{"formula": "YPt2Sn2", "sg": "P4/nmm", "xc": "r²SCAN", "DOS(EF) [per eV per atom]": 0.49}
{"formula": "intermetallic MgZnGa", "sg": "C2/m, monoclinic", "xc": "r²SCAN", "DOS(EF) [per eV per atom]": 0.27}
{"formula": "intermetallic Y₂HfCo₂", "sg": "Immm, orthorhombic", "xc": "r²SCAN", "DOS(EF) [per eV per atom]": 0.80}
{"formula": "La2SnSi2", "sg": "Cmmm", "xc": "r²SCAN", "DOS(EF) [per eV per atom]": 0.55}
{"formula": "Sc₂MgAu₂Zn₂Al", "sg": "P4̄m2, tetragonal", "xc": "r²SCAN", "DOS(EF) [per eV per atom]": 0.26}
{"formula": "zirconium selenide Zr₃Se₂", "sg": "I4/mmm, tetragonal", "xc": "r2SCAN+rVV10", "DOS(EF) [per eV per atom]": 0.33}
{"formula": "intermetallic CeMg₅Ru₂", "sg": "P4₂/ncm, tetragonal", "xc": "r²SCAN", "DOS(EF) [per eV per atom]": 0.35}
{"formula": "Zr₄SnN₂S", "sg": "P6̄m2, hexagonal", "xc": "r²SCAN", "DOS(EF) [per eV per atom]": 0.50}
{"formula": "Ni2CuAl3", "sg": "P4/mmm", "xc": "r²SCAN", "DOS(EF) [per eV per atom]": 0.30}
{"formula": "intermetallic Mn₄Ni₁₅In", "sg": "P4/mmm, tetragonal", "xc": "r²SCAN", "DOS(EF) [per eV per atom]": 0.49}
{"formula": "MgAg2Zn", "sg": "I-4m2", "xc": "r²SCAN", "DOS(EF) [per eV per atom]": 0.22}
{"formula": "YCr₂SiC", "sg": "Cmcm, orthorhombic", "xc": "r²SCAN", "DOS(EF) [per eV per atom]": 0.41}